VCrAlO$_{7}$ (space group P$\bar{1}$, no. 2), NM calculation by r²SCAN -> energy of formation -2.34 eV/atom
PbPt2I6 (space group I4/mcm) by r2SCAN+rVV10 -> energy of formation -0.27 eV/atom
cubic elpasolite FeNaCs$_{2}$F$_{6}$ by GGA-PBE -> energy of formation -2.61 eV/atom
VSr$_{2}$SiO$_{6}$ (space group Fm$\bar{3}$m, no. 225), NM calculation by r²SCAN -> energy of formation -2.99 eV/atom
Sr$_{2}$ZnWO$_{6}$ (strontium zinc tungstate) (space group I4/m, no. 87) by r²SCAN -> energy of formation -2.71 eV/atom
NiLiN (space group P$\bar{6}$m2, no. 187) by GGA-PBE -> energy of formation -0.06 eV/atom
Hf$_{8}$Lu$_{3}$La$_{5}$O$_{28}$ (space group Pm, no. 6) by r2SCANh -> energy of formation -3.84 eV/atom
BiLu$_{4}$O$_{4}$I (space group P2/m, no. 10) by optB86b-vdW -> energy of formation -2.71 eV/atom
PbFCl-type strontium fluorochloride by r²SCAN -> energy of formation -3.61 eV/atom
Rh$_{2}$LaP$_{2}$ (space group I4/mmm, no. 139) by r²SCAN -> energy of formation -1.16 eV/atom
double perovskite MoFeCa$_{2}$O$_{6}$ by r²SCAN -> energy of formation -2.58 eV/atom
ZnIrMg (space group Pnma, no. 62) by r²SCAN -> energy of formation -0.33 eV/atom
Na3Mn2O5 (space group P-1) by r2SCAN+U -> energy of formation -1.95 eV/atom
KBe2(BO3)F2 (space group P321) by r²SCAN -> energy of formation -3.03 eV/atom
Ru$_{4}$VHoGe$_{2}$ (space group I4$_{1}$/amd, no. 141), NM calculation by GGA-PBE -> energy of formation -0.40 eV/atom
skutterudite Os$_{4}$LaAs$_{12}$ by r²SCAN -> energy of formation -0.44 eV/atom
Al$_{7}$Pt$_{4}$Y$_{3}$ (space group Immm, no. 71) by r²SCAN -> energy of formation -1.02 eV/atom
NaMnFeO4 (space group Pc) by r2SCAN+U -> energy of formation -1.85 eV/atom
Cs3EuBr3Cl2 (space group Pc) by GGA-PBE -> energy of formation -1.94 eV/atom
ordered CoSBr$_{0.5}$Cl$_{0.5}$ (space group Pmm2, no. 25) by r2SCAN+rVV10 -> energy of formation -0.60 eV/atom
SnSr$_{2}$S$_{4}$ (space group Ama2, no. 40) by r2SCAN+rVV10 -> energy of formation -1.65 eV/atom
KBO$_{2}$ (potassium metaborate) (space group I$\bar{4}$2d, no. 122) by HSE06 -> energy of formation -2.11 eV/atom; vs measured: KBO2 (R-3c): formation enthalpy -981.6 kJ/mol, or -2.543 eV/atom (298.15 K)
CsCuO (space group I4/mmm) by GGA-PBE -> energy of formation -0.95 eV/atom
Co$_{3}$Li$_{5}$N$_{3}$ (space group P$\bar{6}$2m, no. 189) by r²SCAN -> energy of formation -0.36 eV/atom